Calculated properties

When LuPdZn (space group P6̄2m, #189) is calculated with DFT (r2SCAN), the average Bader volume of Lu is 15.0 Å3, the average Bader volume of Pd is 23.7 Å3 and the average Bader volume of Zn is 17.0 Å3.
We ran DFT (r2SCAN) on ZnC₄O₄·2H₂O (space group C2/c, #15) and found that its average Bader volume of Zn is 9.0 Å3, its average Bader volume of H is 1.9 Å3, its average Bader volume of C is 8.8 Å3 and its average Bader volume of O is 16.1 Å3.
We ran r²SCAN+U+rVV10 on Cs₃TlMn₂Cl₈ (space group P3̄m1, #164) and found that its average Bader volume of Cs is 41.4 Å3, its average Bader volume of Tl is 28.9 Å3, its average Bader volume of Mn is 14.2 Å3 and its average Bader volume of Cl is 36.9 Å3.
When La₂MgCSb (space group P4/mmm, #123) is calculated with DFT (r2SCAN), the average Bader volume of La is 23.7 Å3, the average Bader volume of Mg is 8.6 Å3, the average Bader volume of C is 23.1 Å3 and the average Bader volume of Sb is 45.2 Å3.